Simulation summary

Q: What does r²SCAN give for Sc3Al2Ge4 (C2/m)?
A: The unscreened plasma frequency is 2.75 eV, the square root of the mean-square Fermi velocity is 4.09 ×10⁵ m/s, the ρ0 × λ is 28.5 ×10⁻¹⁶ Ω m², the ωp,min is 2.28 eV, the maximum plasma frequency is 3.35 eV and the resistivity–mean free path product along the best axis is 19.5 ×10⁻¹⁶ Ω m².

Q: What does r²SCAN give for Pa2MoSi2 (P4/mbm)?
A: The unscreened plasma frequency is 2.96 eV, the square root of the mean-square Fermi velocity is 2.67 ×10⁵ m/s, the ρ0 × λ is 16.4 ×10⁻¹⁶ Ω m², the ωp,min is 2.91 eV, the maximum plasma frequency is 3.06 eV and the resistivity–mean free path product along the best axis is 14.2 ×10⁻¹⁶ Ω m².

Q: What does r²SCAN give for Sc2RhAg (P4/mmm)?
A: The unscreened plasma frequency is 5.45 eV, the square root of the mean-square Fermi velocity is 5.49 ×10⁵ m/s, the ρ0 × λ is 9.65 ×10⁻¹⁶ Ω m², the ωp,min is 5.18 eV, the maximum plasma frequency is 5.95 eV and the resistivity–mean free path product along the best axis is 8.58 ×10⁻¹⁶ Ω m².

Q: What does r²SCAN give for BaMg2In2 (P4/nmm)?
A: The unscreened plasma frequency is 4.45 eV, the square root of the mean-square Fermi velocity is 6.41 ×10⁵ m/s, the ρ0 × λ is 16.7 ×10⁻¹⁶ Ω m², the ωp,min is 3.77 eV, the maximum plasma frequency is 4.75 eV and the resistivity–mean free path product along the best axis is 14.8 ×10⁻¹⁶ Ω m².

Task: estimate the r²SCAN result for Zr2TiIn2 (C2/m).
Answer: unscreened plasma frequency 2.41 eV, square root of the mean-square Fermi velocity 3.26 ×10⁵ m/s, ρ0 × λ 29.2 ×10⁻¹⁶ Ω m², ωp,min 1.94 eV, maximum plasma frequency 2.93 eV and resistivity–mean free path product along the best axis 20.4 ×10⁻¹⁶ Ω m²

Q: What does r²SCAN give for YCuGa5 (P4/mmm)?
A: The unscreened plasma frequency is 6.41 eV, the square root of the mean-square Fermi velocity is 8.88 ×10⁵ m/s, the ρ0 × λ is 11.4 ×10⁻¹⁶ Ω m², the ωp,min is 5.74 eV, the maximum plasma frequency is 6.72 eV and the resistivity–mean free path product along the best axis is 10.8 ×10⁻¹⁶ Ω m².

Task: estimate the r²SCAN result for La4RuAu3 (Pm).
Answer: unscreened plasma frequency 2.68 eV, square root of the mean-square Fermi velocity 3.14 ×10⁵ m/s, ρ0 × λ 23.1 ×10⁻¹⁶ Ω m², ωp,min 2.44 eV, maximum plasma frequency 2.92 eV and resistivity–mean free path product along the best axis 19.7 ×10⁻¹⁶ Ω m²

Q: What does r²SCAN give for CaCo2Si2N (I4/mmm)?
A: The unscreened plasma frequency is 3.25 eV, the square root of the mean-square Fermi velocity is 3.21 ×10⁵ m/s, the ρ0 × λ is 17.1 ×10⁻¹⁶ Ω m², the ωp,min is 2.82 eV, the maximum plasma frequency is 3.44 eV and the resistivity–mean free path product along the best axis is 14.5 ×10⁻¹⁶ Ω m².